| compound | symmetry | case | functional | IP [eV] |
|---|---|---|---|---|
| (11-20)-oriented GaAl2N2P surface | P3m1, #156 | 10.0 Å film | r2SCAN+D3(BJ) | 4.6 |